Ca2HgO3 in Immm was studied in DFT (PBEsol), where its elastic Debye temperature equals 307.0 K.

K2TlBr3 in Immm was studied in vdW-DF2, where its elastic Debye temperature equals 143.8 K.

Ga4Al2P3As3 in Pm was studied in PET-OMat-S (machine-learned potential), where its elastic Debye temperature equals 382.4 K.

TaVB4 in Pmma was studied in DFT (PBEsol), where its elastic Debye temperature equals 814.5 K.

Within DFT (PBEsol), MgAgZn2Te4 in Ama2 is found to have an elastic Debye temperature of 159.5 K.

Within DFT-LDA, La3Rh2CdGa2 in Amm2 is found to have an elastic Debye temperature of 185.7 K.

MgBeCd2Te4 in P3m1 was studied in DFT (r2SCAN), where its elastic Debye temperature equals 183.9 K.

Within MACE-MPA-0 (machine-learned potential), Zr2FeRh in P4/mmm is found to have an elastic Debye temperature of 295.5 K.

Within DFT (r2SCAN), TaPt5 in C2/m is found to have an elastic Debye temperature of 292.1 K.

Within SevenNet-l3i5 (machine-learned potential), Sr2RhZn in P21/m is found to have an elastic Debye temperature of 175.4 K.

Pd3Cu3Ga2 in Pmmm was studied in hybrid DFT (HSE06), where its elastic Debye temperature equals 334.6 K.

Within DFT (PBEsol), Ca3GeSe4 in P4/mmm is found to have an elastic Debye temperature of 323.3 K.

Within optPBE-vdW, ordered In0.5Ga0.5Se in P4/mmm is found to have an elastic Debye temperature of 197.0 K.

Within DFT (PBEsol), Ba2TiTaO6 in Fm-3m is found to have an elastic Debye temperature of 527.4 K.

CsKS in Pnma was studied in DFT (r2SCAN), where its elastic Debye temperature equals 174.0 K.

AuScO2 in R-3m was studied in PBEsol+U, where its elastic Debye temperature equals 322.4 K.